Within GGA-PBEsol, monoclinic Pt4SiGe3 (Pm) is found to have a formation energy of -0.56 eV per atom.
Within r²SCAN, orthorhombic Sr2NiSi3 (Pmm2) is found to have a formation energy of -0.54 eV per atom.